Compound & Functional & Remark & Barrier height Φ_Bn [eV] & Barrier height Φ_Bp [eV] \\
\hline
HfSi deposited on AlP (001) & r²SCAN with HSE06 band edges & this method failed a lab check: a barrier's change between two contacts on one III–V crystal; this method failed a lab check: a barrier's change between two nitrides or other such compounds on Si or Ge & 0.26 & 1.99 \\
tetragonal Ta2Ni (110)/hexagonal LaSeF (0001) & r²SCAN+rVV10 with HSE06 band edges & this method failed a lab check: a barrier's change between two metals on one substrate & 0.10 & 2.35 \\
monoclinic Ni5Ge3 (001)/monoclinic ScAl3N4 (010) [wurtzite (11-20)] & r²SCAN+rVV10 with HSE06 band edges & this method failed a lab check: a barrier's change between two metals on one substrate & 2.65 & 2.39 \\
Pm-3m TiIr3(100) on F-43m ScNiBi(100) & r²SCAN+rVV10 with HSE06 band edges & this method failed a lab check: a barrier's change between two metals on one substrate & 0.34 & -0.14 \\
cubic NiAl (110)/SnSe (100) (Pnma) & r²SCAN+rVV10 with HSE06 band edges & this method failed a lab check: a barrier's change between two metals on one substrate & 0.50 & 0.48 \\
B2 PrHg (100)/defect chalcopyrite ZnIn2Se4 (100) & r²SCAN+rVV10 with HSE06 band edges & this method failed a lab check: a barrier's change between two metals on one substrate; 4f levels left out & 0.08 & 1.73 \\
cubic TiN (100)/monoclinic Zn2V2O7 (021) & r²SCAN+rVV10 with HSE06 band edges & this method failed a lab check: a barrier's change between two metals on one substrate & 0.26 & 3.19 \\
NiSi2 deposited on Si (110), with Mo segregated at the interface & r²SCAN with HSE06 band edges & this method failed its lab check & 0.31 & 0.81 \\